DFT-r2SCAN gives BiCa8Pd2 (C2/m, monoclinic) a calculated band gap with spin-orbit coupling of 0.00 eV. DFT-r2SCAN predicts that Au4Nb5Pd (P4/mmm, tetragonal) has a calculated band gap with spin-orbit coupling of 0.00 eV. DFT-r2SCAN predicts that Ag2PtSr2 (Cmcm, orthorhombic) has a calculated band gap with spin-orbit coupling of 0.00 eV. r2SCAN+rVV10 gives BaBiPt2Sn (P2_1/m, monoclinic) a calculated band gap with spin-orbit coupling of 0.00 eV. DFT-r2SCAN predicts that RhIrZnGa (F-43m) has a calculated band gap with spin-orbit coupling of 0.00 eV. DFT-r2SCAN gives O6RaRe2 (Cmmm, orthorhombic) a calculated band gap with spin-orbit coupling of 0.00 eV. r2SCAN+rVV10 gives Rb2TlCeSe4 (P2/m) a calculated band gap with spin-orbit coupling of 0.00 eV. r2SCAN+rVV10 predicts that S4SbTi (P2/m, monoclinic) has a calculated band gap with spin-orbit coupling of 0.00 eV. DFT-r2SCAN predicts that Rh5W4Zn (P4/mmm, tetragonal) has a calculated band gap with spin-orbit coupling of 0.00 eV. DFT-r2SCAN gives Sr2PdCu3Sb4 (P-4m2) a calculated band gap with spin-orbit coupling of 0.00 eV. r2SCAN+rVV10 gives Bi3NiTe (P2_1/m, monoclinic) a calculated band gap with spin-orbit coupling of 0.00 eV. DFT-HSE06 predicts that Cu15Nb2S20Ta3 (P-42m, tetragonal) has a calculated band gap with spin-orbit coupling of 2.66 eV. DFT-r2SCAN predicts that Cu2Sc7Te2 (Imm2, orthorhombic) has a calculated band gap with spin-orbit coupling of 0.00 eV. DFT-HSE06 predicts that S5Ta (P2_1/m, monoclinic) has a calculated band gap with spin-orbit coupling of 0.00 eV. DFT-HSE06 gives WP4 (C2/c) a calculated band gap with spin-orbit coupling of 0.00 eV. DFT-r2SCAN gives ordered Hf0.5Zr0.5N (P4/mmm, tetragonal) a calculated band gap with spin-orbit coupling of 0.00 eV.